Simulation summary

[GGA-PBE] ordered Sb2S1.5Te1.5, N_S center (5-fold site) in a sheet, 1 in every 6 substituted (remark: doubtful): total spin moment per cell = 0.298 Bohr magnetons, largest atomic spin magnetic moment = 0.032 Bohr magnetons
[PET-OMat-S (machine-learned potential)] ordered In0.5Ga0.5As0.5Sb0.5(11-20) surface in R3m, no. 160, film 6.4 angstroms in thickness: surface energy = 0.34 J/m^2